amorphous Ta83Ba17 oxide was studied in r2SCAN+rVV10 (remark: a learned potential made the glass), where its density equals 7.085 g/cm³, its Young's modulus equals 72.304 GPa, its mean coordination of the cations equals 6.048, its mean bond length equals 2.156 Å and its formation energy equals -3.105 eV/atom.